First-principles data

We ran HSE06-D3(BJ)//r2SCAN+rVV10 on the reaction O-H* + SiH3Cl → O-SiH3* + HCl (first ligand exchange) on non-crystalline SiO2 bearing 4.1 surface OH groups per nm² (computational cell spanning 1.45 nm^2) (remark: not checked against measurements; one patch of a glass that a learned potential made) and found that its adsorption energy before reaction (negative if bound) is -0.64 eV, its reaction energy (from the separated reactants to the separated products) is -0.13 eV, its reaction energy (from the separated reactants to the separated products, at the best site found) is -0.25 eV, its reaction energy (from the separated reactants to the adsorbed products, before desorption) is -0.54 eV and its desorption energy of the gaseous product is 0.41 eV.